Calculated properties

a single Mo adatom on W(110) with Mn in a quarter of its top layer by RPBE (remark: the same calculation in r2SCAN+rVV10 missed its lab check on metal adatoms; the added element's arrangement is assumed) -> E$_{ad}$, free-atom reference (negative for exothermic adsorption) -5.120 eV
isolated ruthenium adatom on the (0001) surface of cobalt subjected to 3% tensile biaxial strain by RPBE (remark: the same calculation in r2SCAN+rVV10 missed its lab check on metal adatoms) -> E$_{ad}$, free-atom reference (negative for exothermic adsorption) -4.238 eV
lone molybdenum adatom on a pseudomorphic Cu monolayer film on Ir(111) by r2SCAN+rVV10 (remark: this method missed its lab check on metal adatoms; the adatom is metastable, as it's lower once it enters or rearranges the surface; it's partly embedded in the top layer; the added element's arrangement is assumed) -> E$_{ad}$, free-atom reference (negative for exothermic adsorption) -3.390 eV
a single Ru adatom on Cu(111) with Al in a quarter of its top layer by r2SCAN+rVV10 (remark: this method missed its lab check on metal adatoms; functionals disagree on its spin; the added element's arrangement is assumed) -> E$_{ad}$, free-atom reference (negative for exothermic adsorption) -3.749 eV
isolated Co adatom on Ru(0001) under 3% biaxial compressive strain by RPBE (remark: the same calculation in r2SCAN+rVV10 missed its lab check on metal adatoms) -> E$_{ad}$, free-atom reference (negative for exothermic adsorption) -3.418 eV
lone Ru adatom on the Zn-alloyed Mo(110) surface, with Zn in 25% of top-layer sites by DFT (PBEsol) (remark: the same calculation in r2SCAN+rVV10 missed its lab check on metal adatoms; the added element's arrangement is assumed) -> E$_{ad}$, free-atom reference (negative for exothermic adsorption) -6.972 eV
single Ir adatom on TiN(111) with 1 ML of O occupying the sites of the next N layer by r2SCAN+rVV10 (remark: this method missed its lab check on metal adatoms; the adatom is metastable, as it's lower once it enters or rearranges the surface; an idealized termination) -> E$_{ad}$, free-atom reference (negative for exothermic adsorption) -2.820 eV
isolated iridium adatom on the (110) surface of tantalum subjected to 3% tensile biaxial strain by r2SCAN+rVV10 (remark: this method missed its lab check on metal adatoms) -> E$_{ad}$, free-atom reference (negative for exothermic adsorption) -8.425 eV